DFT-r2SCAN predicts that Sc8Si3C3 in C2 has an average volume per atom of 17.3 Å³/atom.